Computed values

Task: estimate the SevenNet-0 (machine-learned potential) result for Sn₂Ge₄SiC (space group Fmm2) (+1.6% uniaxial strain along [001]) (remark: doubtful: it relaxed to a cell whose proportions differ from the given one's by over 8%; without LO-TO splitting).
Answer: maximum zone-center phonon frequency (no LO-TO splitting) 529 1/cm

Q: What does rev-vdW-DF2 give for 1T-SnSe₂ (space group P-3m1) (-1% uniaxial strain along [0001]) (remark: without LO-TO splitting)?
A: The maximum zone-center phonon frequency (no LO-TO splitting) is 234 1/cm.

Q: What does HSE03 give for VMo5 (space group Cmmm) (remark: without LO-TO splitting)?
A: The maximum zone-center phonon frequency (no LO-TO splitting) is 305 1/cm.

Task: estimate the r²SCAN result for CdSiN₂ (space group I-42d) (at 8 GPa) (remark: without LO-TO splitting).
Answer: maximum zone-center phonon frequency (no LO-TO splitting) 963 1/cm

Task: estimate the r2SCAN+D3(BJ) result for PbCl₄ (space group I-42m) (at 3 GPa) (remark: without LO-TO splitting).
Answer: maximum zone-center phonon frequency (no LO-TO splitting) 348 1/cm

Task: estimate the LDA result for VPtGa (space group F-43m) (remark: without LO-TO splitting).
Answer: maximum zone-center phonon frequency (no LO-TO splitting) 233 1/cm

Q: What does r²SCAN give for Au₂POF₅ (space group Imm2) (on the lattice of Ag2POF5) (remark: without LO-TO splitting)?
A: The maximum zone-center phonon frequency (no LO-TO splitting) is 830 1/cm.

Task: estimate the r²SCAN result for TiGeO4 (space group Cmmm) (+1.5% uniaxial strain along [001]) (remark: without LO-TO splitting).
Answer: maximum zone-center phonon frequency (no LO-TO splitting) 822 1/cm

Q: What does PBEsol0 give for ottemannite (Sn₂S₃) (space group Pnma) (remark: without LO-TO splitting)?
A: The maximum zone-center phonon frequency (no LO-TO splitting) is 334 1/cm.

Task: estimate the PET-OMAD-S (machine-learned potential) result for CaIrAu (space group Imma) (remark: without LO-TO splitting).
Answer: maximum zone-center phonon frequency (no LO-TO splitting) 217 1/cm

Q: What does PBEsol give for B19 MoRh (+1.5% shear strain between [100] and [001]) (remark: without LO-TO splitting)?
A: The maximum zone-center phonon frequency (no LO-TO splitting) is 225 1/cm.

Q: What does r²SCAN give for Ag₂UO₄ (space group I4/mmm) (remark: doubtful: two programs disagree under PBEsol; without LO-TO splitting)?
A: The maximum zone-center phonon frequency (no LO-TO splitting) is 719 1/cm.

Task: estimate the rVV10 result for Sn₃SeS₅ (space group R3) (remark: without LO-TO splitting).
Answer: maximum zone-center phonon frequency (no LO-TO splitting) 304 1/cm

Task: estimate the HSE06 result for CaSn₂ (space group Cmcm) (remark: without LO-TO splitting).
Answer: maximum zone-center phonon frequency (no LO-TO splitting) 205 1/cm

Q: What does PET-OMat-S (machine-learned potential) give for ZrRuSn (space group P-62m) (remark: without LO-TO splitting)?
A: The maximum zone-center phonon frequency (no LO-TO splitting) is 214 1/cm.

Task: estimate the r2SCAN+D3(BJ) result for HfZr₂Se₃Te₃ (space group P3m1) (remark: without LO-TO splitting).
Answer: maximum zone-center phonon frequency (no LO-TO splitting) 245 1/cm

Q: What does PET-OMAD-S (machine-learned potential) give for YPd2Ge2 (space group I4/mmm) (remark: without LO-TO splitting)?
A: The maximum zone-center phonon frequency (no LO-TO splitting) is 263 1/cm.

Task: estimate the HSE06 result for TiNb₄ (space group R-3m) (remark: without LO-TO splitting).
Answer: maximum zone-center phonon frequency (no LO-TO splitting) 209 1/cm

Q: What does PBEsol give for ZnCdSn₂P₃As (space group P1) (remark: without LO-TO splitting)?
A: The maximum zone-center phonon frequency (no LO-TO splitting) is 336 1/cm.

Q: What does PBEsol give for MnAlSn (space group I4mm) (remark: without LO-TO splitting)?
A: The maximum zone-center phonon frequency (no LO-TO splitting) is 368 1/cm.

Task: estimate the r²SCAN result for InGa₃PSb₃ (space group Pmm2) (on the lattice of InAl3PSb3) (remark: without LO-TO splitting).
Answer: maximum zone-center phonon frequency (no LO-TO splitting) 307 1/cm

Q: What does PBEsol give for TaW4 (space group R-3m) (-1% biaxial strain in the (11-20) plane) (remark: without LO-TO splitting)?
A: The maximum zone-center phonon frequency (no LO-TO splitting) is 210 1/cm.

Q: What does PET-OMat-S (machine-learned potential) give for SrCdO₂ (space group R-3m) (remark: without LO-TO splitting)?
A: The maximum zone-center phonon frequency (no LO-TO splitting) is 418 1/cm.

Q: What does PBEsol give for Rb₂InLaS₄ (space group P2/m) (remark: without LO-TO splitting)?
A: The maximum zone-center phonon frequency (no LO-TO splitting) is 270 1/cm.